| compound | symmetry | functional | maximum thickness-shear electromechanical coupling coefficient k² [%] | largest effective transverse piezoelectric coefficient of a clamped film [C/m2] | maximum energy harvesting figure of merit [GPa] |
|---|---|---|---|---|---|
| Cu6SnWSe8 | F-43m | DFT-r2SCAN | 0.0 | 0.03 | 0 |
| MgZn3W4O16 | P2 | DFT-r2SCAN | 0.6 | 0.22 | 0.33 |